formula  symmetry  functional  result  measured
AgAlPt2F12  P-1  PET-MAD-S 1.6 (machine-learned potential)  G_H 18.43 GPa; isotropic Young's modulus in the Voigt–Reuss–Hill (VRH) scheme 45.76 GPa; ν (Hill average) 0.241; polycrystalline longitudinal sound velocity 2.993 km s⁻¹; polycrystalline transverse sound velocity 1.748 km s⁻¹; Θ_D (elastic) 245.7 K  -
B1 AlN  -  SevenNet-l3i5 (machine-learned potential)  G_H 176.1 GPa; isotropic Young's modulus in the Voigt–Reuss–Hill (VRH) scheme 433.5 GPa; second-order elastic constant C11 390.5 GPa; second-order elastic constant C12 207.6 GPa; second-order elastic constant C44 272.6 GPa; ν (Hill average) 0.231  AlN (P63mc): shear modulus 126 GPa (ceramic, hot-pressed), Young's modulus 340 GPa (ceramic, 98% AlN); AlN (hexagonal, P63mc): Poisson's ratio 0.25 (ceramic)